Simulation summary

At the PBEsol level, Si: the Si(001) surface with 1 Al and 2 O added, structure e0841a shows an energy from the start of -1.84 eV.